Computed values

r2SCAN predicts that K4CuOF4 (space group P4/nmm, no. 129) has a ρ of 3.01 g/cc and a crystal binding energy relative to isolated atoms of 3.82 eV atom⁻¹. PBE predicts that Heusler LiAg2In (space group Fm-3m, no. 225) has a magnetic moment per atom of 0.00 μB per atom.